First-principles data

Q: What does r²SCAN give for an O atom (bonded to 1 In, 2 Ga and 1 Zn; 3.14 Å from the defect) at interstitial H (charge -1; as a hydroxyl; nearest metals Zn at 2.4 Å, Ga at 2.7 Å, In at 2.8 Å, In at 2.9 Å and Zn at 3.3 Å) in InGaZnO4 in the amorphous state (remark: not checked against measurements; a learned potential made the glass; metals trap two of the electrons, and in HSE06 such forms are almost never as stable as charge +1; includes a lasting rearrangement of the glass; without the cell's charged background, about 0.2 eV higher per unit of positive charge; with the core hole its sign may differ)?
A: The initial-state chemical shift of the O 1s binding energy from its mean in the defect-free film is 0.72 eV and the change in the atom's initial-state O 1s binding energy on introducing the defect is 0.12 eV.